With DFT (r2SCAN), we obtain for an In atom (neighbours O at 2.00, 2.01, 2.13, 2.14 and 2.55 Å; nearest metal Ga at 3.24 Å; 3.0 Å from the defect) at an O vacancy (charge +2; the missing O was bonded to 4 In; nearest metals In at 2.3 Å, In at 2.3 Å, In at 2.5 Å, In at 3.0 Å and In at 3.2 Å) in a-InGaO (In:Ga = 3:1) (remark: not checked against measurements; a learned potential made the glass; includes a lasting rearrangement of the glass; without the cell's charged background, about 0.2 eV higher per unit of positive charge; with the core hole its sign may differ) an initial-state indium 1s core-electron binding energy minus its mean value in the film without defects of 0.38 eV and an initial-state In 1s core-level binding energy shift relative to the same atom in the defect-free structure of 0.64 eV.